Calculations on the reaction N-AlMe2* + NH3 + NH3 → N-AlMe(NH2)* + CH4 + NH3 (co-reactant's ligand exchange; following N-H* + AlMe3 → N-AlMe2* + CH4; the grafted Al is bonded to one N and two NH2 of the surface) on β-phase Si3N4(0001) with surface group densities of 6.0 nm⁻² (NH2) and 6.0 nm⁻² (NH) (1.50 nm² surface cell) with r²SCAN+rVV10 (remark: other bonds change too) yield a d(Al-N) of the new bond, product of 1.77 Å.